DFT results

rutile TiO₂ (space group P4₂/mnm), Pt_Ti defect, charge +1, spin 1/2, about C1 symmetry, nucleus: O with 2 Ti at 1.94 to 2.02 Å and 1 Pt at 1.97 Å, 2.76 Å from the atom with the most spin by HSE06 hybrid DFT -> smallest-magnitude principal value of the ¹⁷O hyperfine tensor 3.34 MHz, intermediate-magnitude principal value of the ¹⁷O hyperfine tensor 3.77 MHz, largest-magnitude principal value of the ¹⁷O hyperfine tensor -6.92 MHz, core contribution to the ¹⁷O Fermi contact term 2.33 MHz
the reaction AlH(CH3)2(g) → 1/4 Al4C3(s) + H2(g) + 5/4 CH4(g) by r2SCAN+rVV10//rev-vdW-DF2 (remark: this method missed its lab check, putting depositions too far uphill) -> electronic energy of reaction -1.48 eV, Gibbs reaction energy at 200 °C, all gases at 1 bar each -1.88 eV, Gibbs reaction energy at 300 °C, all gases at 1 bar each -1.94 eV, Gibbs reaction energy at 400 °C, all gases at 1 bar each -2.01 eV
clean GaAs(110) surface, reaction PH3(g) → PH2* + H* (dissociative adsorption; PH2 goes to the In atom and H to the As atom) at two bonded surface atoms (bare In and bare As), slab model with a 1.35 nm² lateral cell by rev-vdW-DF2//r2SCAN+rVV10 (remark: r2SCAN+rVV10 missed its lab check on barriers; the adsorbed state is at another site) -> transition-state energy relative to the adsorbed state 1.47 eV
second saddle point on the aqueous HO₂⁻ oxidation pathway of the Si-Si bond of Si(OH)₃-SiH₂SiH₃, a silicon cluster model, 3 further explicit waters, etchant at 1 mol/L, multistep oxidation; at this point: Si-O forms, Si-Si breaks, O-O breaks and H transfer by B3LYP-D4/C-PCM -> d(Si–Si) for the bond to the leaving group 2.461 Å, imaginary-mode frequency νi (magnitude) 432 cm-1
monoclinic ZrO₂, (Ga_Zr + La_Zr) complex, charge -1, spin 1/2, about C1 symmetry, nucleus: La with 7 O at 2.24 to 2.52 Å, part of the defect, 4.44 Å from the atom with the most spin by PBEsol on HSE06 geometries (remark: this charge is never the stable one; the isotropic part lacks core polarization) -> ¹³⁹La isotropic hyperfine coupling constant 82.1 MHz, axial component T of the ¹³⁹La A-tensor (A∥ = a_iso + 2T) 24.4 MHz
GaN, (Mg_Ga + Zn_Ga) complex, lowest-energy configuration for each charge state by HSE06 hybrid DFT (remark: not checked against measurements) -> relaxation volume for q = -1, EF at the VBM 5.2 Å^3, charge-state -1 relaxation volume, Fermi level pinned to the conduction band edge -0.9 Å^3, sensitivity of the defect formation energy to biaxial tensile strain in the (001) plane, charge state -1, electron chemical potential at the VBM -51 meV/%, minimum ∂E_form/∂ε over orientations, uniaxial tension along [100] with lateral relaxation, charge state -1, Fermi level at Ev -41 meV/%, formation energy change per unit tensile strain under [100] uniaxial stress, highest value over orientations, q = -1, EF at the valence band maximum 24 meV/%
As₂Se₃ (amorphous), one NH3 molecule, most favorable site in one cell, center to nearest glass atom 2.76 Å before insertion, shortest contact after insertion 2.42 Å for N–As by r2SCAN+rVV10 (remark: not checked against measurements; a learned potential made the glass) -> incorporation energy relative to the isolated gas species (negative if bound) -0.80 eV, ZPE term in the dissolution energy 0.09 eV
pristine rhodium (111) substrate, C atom (in C8H13Pt; bonded to 3 C and Pt) of the adsorbed product of the step Pt(MeCp)Me3 → Pt(MeCp)Me2* + Me*, adsorption density 1.01 nm⁻² by r2SCAN+rVV10 (remark: the product may have lower forms) -> minimum bond distance r_min(C–C) 1.42 Å, d_max(C–C) 1.48 Å, length of the C–Pt bond 2.38 Å, height relative to the topmost heavy atom of the surface before adsorption 4.1 Å